Simulation summary

When the (100) surface of LaCoAl (P21/c) (9.4 Å film) is calculated with DFT-PBEsol, the surface energy is 1.03 J/m².